First-principles data

Crystal, Symmetry, Theory, E_f [eV atom⁻¹]
Ta₂Nb₂MoWN₆, P-6, PBE, -0.79